Within DFT (PBEsol), monoclinic Ti3VMoC5 in Cm is found to have an isotropic aggregate V_P of 9.880 km/s, a S-wave velocity of the polycrystalline material of 5.982 km/s and an elastic Debye temperature θ_D of 924.2 K.

NbCo4Ag in F-43m was studied in DFT (PBEsol), where its isotropic aggregate V_P equals 5.878 km/s, its S-wave velocity of the polycrystalline material equals 3.120 km/s and its elastic Debye temperature θ_D equals 451.1 K.

Within PET-MAD-S 1.6 (machine-learned potential), orthorhombic GaBP2 in Cmmm is found to have an isotropic aggregate V_P of 7.368 km/s, a S-wave velocity of the polycrystalline material of 4.286 km/s and an elastic Debye temperature θ_D of 555.8 K.

Within HISS, CsRbK2Pt2Te4 in C2 is found to have an isotropic aggregate V_P of 2.562 km/s, a S-wave velocity of the polycrystalline material of 1.290 km/s and an elastic Debye temperature θ_D of 131.6 K.

cubic Pd3In in Pm-3m was studied in PET-OMAD-S (machine-learned potential), where its isotropic aggregate V_P equals 4.306 km/s, its S-wave velocity of the polycrystalline material equals 1.926 km/s and its elastic Debye temperature θ_D equals 258.6 K.

monoclinic Al3GaO4 in C2 was studied in DFT (PBEsol), where its isotropic aggregate V_P equals 7.073 km/s, its S-wave velocity of the polycrystalline material equals 3.997 km/s and its elastic Debye temperature θ_D equals 565.5 K.

full-Heusler TiRu2Si was studied in SevenNet-l3i5 (machine-learned potential), where its isotropic aggregate V_P equals 6.304 km/s, its S-wave velocity of the polycrystalline material equals 2.537 km/s and its elastic Debye temperature θ_D equals 359.0 K.

Within DFT (PBEsol), orthorhombic ZrTi2Pt4Si4 in Imm2 is found to have an isotropic aggregate V_P of 5.438 km/s, a S-wave velocity of the polycrystalline material of 2.829 km/s and an elastic Debye temperature θ_D of 378.9 K.

Within DFT (PBEsol), monoclinic Pt3Ni7 in C2/m is found to have an isotropic aggregate V_P of 5.223 km/s, a S-wave velocity of the polycrystalline material of 2.717 km/s and an elastic Debye temperature θ_D of 396.3 K.

orthorhombic FeIrB in Fdd2 was studied in DFT (PBEsol), where its isotropic aggregate V_P equals 5.161 km/s, its S-wave velocity of the polycrystalline material equals 2.558 km/s and its elastic Debye temperature θ_D equals 382.5 K.

MnPd5 in C2/m was studied in r2SCAN meta-GGA (remark: not the ground state), where its isotropic aggregate V_P equals 4.748 km/s, its S-wave velocity of the polycrystalline material equals 2.295 km/s and its elastic Debye temperature θ_D equals 311.9 K.

Within GFN1-xTB (tight binding), Al2Ga4NP3As2 in Pm is found to have an isotropic aggregate V_P of 5.383 km/s, a S-wave velocity of the polycrystalline material of 2.975 km/s and an elastic Debye temperature θ_D of 359.6 K.